crystal; symmetry; system; functional; ionization potential (IP) [eV]
BaTiS4; #15; (001) face, film thickness 11.1 Å; HSE12; 5.96